Simulation summary

Interstitial Zn in monoclinic IGZO (space group P2/m) (Ga and Zn ordered in rows, charge +2, on the In site with 6 O at 2.17 to 2.23 Å, atom: In with 4 O at 2.05 to 2.12 Å, 3 Zn at 2.47 to 2.95 Å and 1 Ga at 2.95 Å, part of the defect) was studied in DFT-r2SCAN (remark: metastable, as the same atoms form a lower defect), where its In Bader charge q (ground state) equals 1.78 e.
Within DFT-r2SCAN, the H interstitial adjacent to the H interstitial in ZB indium(III) phosphide (q = 0) is found to have a mean Bader charge per atom for 4 In atoms lying 2.6 Å from the defect center of 0.84 e, a mean Bader charge per atom for 2 P atoms lying 2.9 Å from the defect center of -0.83 e, a mean Bader charge per atom for 4 P atoms lying 3.0 Å from the defect center of -0.82 e and a mean Bader charge per atom for 4 In atoms lying 4.9 Å from the defect center of 0.82 e.
The F interstitial adjacent to a F-on-O substitution in bixbyite indium(III) oxide (space group Ia3̄) (q = 0) was studied in DFT-r2SCAN, where its atoms-in-molecules (AIM) charge of one indium atom 1.8 Å from the defect's center equals 2.00 e, its atoms-in-molecules (AIM) charge of one indium atom 2.3 Å from the defect's center equals 1.97 e, its mean Bader charge per atom for 2 O atoms lying 2.6 Å from the defect center equals -1.28 e, its atoms-in-molecules (AIM) charge of one indium atom 2.7 Å from the defect's center equals 1.95 e, its atoms-in-molecules (AIM) charge of one oxygen atom 2.8 Å from the defect's center equals -1.28 e and its atoms-in-molecules (AIM) charge of one indium atom 3.0 Å from the defect's center equals 1.96 e.